Calculated properties

| formula | case | theory | remark | reaction energy to the fully separated products, referenced to the separated reactants [eV] |
|---|---|---|---|---|
| a-HfO2 with an OH site density of 6.7 sites/nm² | reaction O-H* + GaCl3 → O-GaCl2* + HCl, 1.19 nm² surface unit cell | ωB97M-V//r2SCAN+rVV10 | not checked against measurements; one patch of a glass that a learned potential made | -0.90 |